Calculated properties

Q: What does r2SCAN+U give for CeZrF7 (P21)?
A: The electric field gradient Vzz at Zr is 1.66 ×10²¹ V/m², the η of the EFG at Zr is 0.80, the size of the Zr NMR quadrupolar coupling CQ is 7.08 MHz and the position of the highest-frequency peak in the zirconium NQR spectrum is 1.93 MHz.